Calculations on Zn2SiS4 [#227] with PET-OMat-S (machine-learned potential) yield a Hill-averaged shear modulus G_H of 33.83 GPa, a VRH Young's modulus of 89.21 GPa, a C11 of 107.5 GPa, a C12 of 69.23 GPa, a C44 of 49.57 GPa and a highest Γ-point phonon frequency of the simulation cell of 411.6 cm⁻¹.
With PET-OMAD-S (machine-learned potential), we obtain for MgHfO3 [R32] a Hill-averaged shear modulus G_H of 93.32 GPa, a VRH Young's modulus of 234.7 GPa, a C11 of 281.0 GPa, a C12 of 125.3 GPa, a C13 of 68.73 GPa and a C33 of 366.5 GPa.